DFT results

optB88-vdW predicts that a neutral Va_Zn center in Cu₃Zn (P6̄m2) (36-atom cell) has a density of states within about 0.4 eV of the Fermi level of 0.288 states/eV per atom.
DFT-PBE gives Sb substituting for Ge in Pd2GeSi (Pmn21) (under -3% of biaxial strain in the (010) plane (on the ordered crystal's own axes), 25% Sb) a density of states within about 0.4 eV of the Fermi level of 0.288 states/eV per atom.
DFT-PBEsol gives a Ni_Fe center in FeCu₄Al₅ (P4/mmm) (1 in 4) a density of states within about 0.4 eV of the Fermi level of 0.313 states/eV per atom.
PBE+D3(BJ) gives a W_Mo center in MoVS₂Se₂ (P3m1) (1 in 4) a density of states within about 0.4 eV of the Fermi level of 0.290 states/eV per atom, a spin polarisation near the Fermi level of -22.91 %, a net spin moment of the cell of 3.21 μB and a largest spin moment on one atom of 0.752 μB.
PBE+D2 gives Ga₅Al₃N₃As₅ (P3m1) a density of states within about 0.4 eV of the Fermi level of 0.067 states/eV per atom.
BLYP gives RuCuAl₄ (R3̄m) a density of states within about 0.4 eV of the Fermi level of 0.388 states/eV per atom.
DFT (r2SCAN) gives Li11Mg (P-6m2) a density of states within about 0.4 eV of the Fermi level of 0.404 states/eV per atom.
rev-vdW-DF2 predicts that a Sc_Y center in YB₂C₂ (P4/mbm) (1 in 8) has a density of states within about 0.4 eV of the Fermi level of 0.175 states/eV per atom.
DFT-PBEsol predicts that TiMo₂SiC₄ (P3m1) has a density of states within about 0.4 eV of the Fermi level of 0.487 states/eV per atom.
DFT-PBE predicts that an As_P center (3-fold site) in MoNiP (P6̄2m) (11.1% As) has a density of states within about 0.4 eV of the Fermi level of 0.660 states/eV per atom.
DFT-PBE gives a Cu_Ni center (next to 8 Co, 2 Mn and 2 Ni) in MnCo₄Ni₃ (P4̄m2) (16.7% Cu) a density of states within about 0.4 eV of the Fermi level of 1.183 states/eV per atom, a spin polarisation near the Fermi level of -43.02 %, a net spin moment of the cell of 21.95 μB and a largest spin moment on one atom of 3.043 μB.
WC gives an O_N center (site 2 of 2) in Ti₄CN₃ (R3̄m) (16.7% O) a density of states within about 0.4 eV of the Fermi level of 0.429 states/eV per atom.
DFT-PBE predicts that NbW₂C₂N (P3m1) has a density of states within about 0.4 eV of the Fermi level of 0.186 states/eV per atom.
DFT-PBEsol predicts that a N_C center in niobium hemicarbide (Nb₂C) (P3̄m1) (under -1% of biaxial strain in the (0001) plane, 25% N) has a density of states within about 0.4 eV of the Fermi level of 0.444 states/eV per atom.
DFT-PBEsol predicts that an O_C center (next to 6 Ta) in Ta₃Hf₂C₅ (I4/mmm) (4% O) has a density of states within about 0.4 eV of the Fermi level of 0.267 states/eV per atom.
PW91 gives a neutral Va_Te center in CuBiOTe (P4/nmm) (32-atom cell) a density of states within about 0.4 eV of the Fermi level of 0.127 states/eV per atom.